With DFT (r2SCAN), we obtain for CaMg4Ge3 in P4/mmm a principal component of the electric field gradient at the calcium site of 0.42 ×10²¹ V/m², an asymmetry parameter η of the Ca EFG tensor of 0.00, a Ca quadrupolar coupling constant C_Q (absolute value) of 0.418 MHz, a Ca NQR frequency ν_NQR (highest line) of 0.089 MHz, a principal component of the electric field gradient at the magnesium site of -0.11 ×10²¹ V/m² and an asymmetry parameter η of the Mg EFG tensor of 0.85.